Task: estimate the HSE06 on r2SCAN geometries result for a Ga atom (bonded to 5 O; 3.94 Å from the defect) at an O vacancy (charge +2; the missing O was bonded to 4 Zn; nearest metals Zn at 2.2 Å, Zn at 2.6 Å, Zn at 3.0 Å, Ga at 3.1 Å and Zn at 3.2 Å) in amorphous Ga-Zn oxide (Ga:Zn = 1:2) (remark: such values missed their lab check; a learned potential made the glass).
Answer: ⁷¹Ga quadrupole coupling C_Q (eQV_zz/h) -14.0 MHz

Q: What does ωB97X-D3(BJ) give for gas-phase ligand exchange between Ir(CH2CHCH2)(CO)3 and Si2H6 to form IrH(CO)3 and CH2CHCH2SiH2SiH3?
A: The reaction entropy ΔSr (298 K, 1 bar) is 43.2 J/(mol K) and the zero-point energy difference (products minus reactants) is -2.2 kJ/mol.

Task: estimate the ωB97X-D3(BJ) result for the gas-phase reaction Si(CH3)3(NHSi(CH3)3) + SiF(OH)(OSiH3)2 → Si(CH3)3(OSiF(OSiH3)2) + Si(CH3)3(NH2) (second reactant: a molecular model of a silanol beside a fluoride; surface modeled: silica).
Answer: entropy of activation at 298 K and 1 bar (singlet pathway, from separated reactants) -241.2 J/(mol K) and ZPE correction to the singlet barrier height measured from the isolated reactants 14.2 kJ/mol

Q: What does r2SCAN + a Boltzmann size-effect model give for TiPt8 in I4/mmm ((111) top surface, current along [10-1], single crystal with fully diffuse surfaces) (remark: not checked against measurements; its bulk resistivity comes from a calculation that missed its lab check)?
A: The thin-film resistivity at 295 K and 5 nm thickness is 21.4 μΩ·cm, the thin-film resistivity at 295 K and 10 nm thickness is 17.0 μΩ·cm and the thin-film resistivity at 295 K and 20 nm thickness is 14.6 μΩ·cm.

Q: What does harmonic transition-state theory on RPBE//rev-vdW-DF2 give for the dissociation of adsorbed Ta(HI)(NH)I to adsorbed Ta(NH)I and HI on N-terminated ε-TaN(10-11)?
A: The log10 of the forward rate constant in s⁻¹ at 200 °C is 10.3, the log10 of the forward rate constant in s⁻¹ at 300 °C is 10.7, the log10 of the forward rate constant in s⁻¹ at 400 °C is 10.9 and the base-10 logarithm of the per-site reverse rate constant in s⁻¹ at 300 °C and unit coverages is 7.4.

Q: What does optB88-vdW//rev-vdW-DF2 give for an adlayer of EtCp on Si-terminated CoSi2(111) (A = 1.12 nm²) (remark: not checked against measurements)?
A: The adlayer formation energy per adsorbate at 0.9/nm², with gaseous CH4 and H2 as reference states is 6.36 eV, the adlayer formation energy per adsorbate at 1.8/nm², with gaseous CH4 and H2 as reference states is 6.41 eV, the adlayer formation energy per adsorbate at 2.7/nm², with gaseous CH4 and H2 as reference states is 6.41 eV and the adlayer formation energy per adsorbate at 3.6/nm², with gaseous CH4 and H2 as reference states is 6.54 eV.

Q: What does PBEsol on r2SCAN geometries give for the recoil ejection of Ge(SH) from the surface of Ge(100)-(2×1), with one SH and one H on each dimer, and every SH on the same side of the row (kick along the outward normal to the group Ge(SH) as a whole, which has 3 Ge-Ge bonds to the surface and whose Ge lies 2.38 Å below the highest atom, 1.28 nm² cell at 0 K) (remark: the same calculation in r2SCAN missed its lab check on differences between elements' cohesive energies)?
A: The rigid separation energy of neutral Ge(SH) from the surface (no atoms relaxed) is 4.96 eV.

Q: What does r2SCAN meta-GGA give for carbon substituting for oxygen in low quartz (O2Si) (charge -2, atom: C with 3 Si at 1.75 to 1.78 Å, part of the defect)?
A: The net Bader charge on C in the ground state is -2.73 e.

Q: What does r2SCAN+rVV10 on rescaled r2SCAN geometries give for a carbon interstitial defect in Al3Sc in Pm-3m (p(CH4) = p(H2) = 1 bar, assuming no compound formation) (remark: not checked against measurements)?
A: The log10 of the equilibrium concentration of dissolved C in atoms per host atom at 100 °C is -19.1, the log10 of the equilibrium concentration of dissolved C in atoms per host atom at 400 °C is -8.3 and the log10 of the equilibrium concentration of dissolved C in atoms per host atom at 800 °C is -3.1.

Q: What does r2SCAN ΔSCF give for a Zn atom (neighbours O at 1.93, 1.94, 1.97 and 2.07 Å; nearest metal Zn at 2.87 Å; 2.25 Å from the defect) at interstitial H (charge +1; as a hydroxyl; nearest metals Zn at 2.2 Å, Zn at 2.5 Å, Zn at 2.5 Å, In at 2.7 Å and Zn at 3.1 Å) in non-crystalline In–Ga–Zn oxide with [In]:[Ga]:[Zn] = 1:1:2 (remark: not checked against measurements; a learned potential made the glass; without the cell's charged background, about 0.2 eV higher per unit of positive charge)?
A: The Zn 2p XPS binding energy shift vs. the mean over Zn atoms in the defect-free film is -0.15 eV.

Task: estimate the harmonic transition-state theory on rev-vdW-DF2 result for the reaction MoO2Cl2* + Si* → MoO2Cl* + SiCl* on Si-terminated tetragonal MoSi2(112) (remark: this method missed its lab check on barriers; the surface itself rearranges).
Answer: 200 °C forward rate constant per site at unit coverages, log10(k/s⁻¹) 5.9, 300 °C forward rate constant per site at unit coverages, log10(k/s⁻¹) 7.1, 400 °C forward rate constant per site at unit coverages, log10(k/s⁻¹) 8.0 and base-10 logarithm of the per-site reverse rate constant in s⁻¹ at 300 °C and unit coverages 2.7

Task: estimate the HSE06-D3(BJ)//r2SCAN+rVV10 result for the reaction O-H* + InMe3 → O-InMe2* + CH4 (first ligand exchange) on OH-covered bixbyite In2O3(111), bridging OH site density 3.4 per nm² (surface supercell of 1.78 nm²) (remark: not checked against measurements).
Answer: precursor-state adsorption energy before reaction (negative = bound) -1.59 eV, reaction energy after desorption of the gaseous product, relative to the separated reactants -1.22 eV, reaction energy at the most stable site found, from separated reactants to separated products -2.14 eV, energy of reaction from isolated reactants to adsorbed products, before any product desorbs -1.50 eV and desorption energy of the gas-phase product 0.29 eV